Computed values

1. NbMn4In in F-43m, Hg substituting for In, 1 in 4: r2SCAN (remark: doubtful) substitutional energy 1.3 eV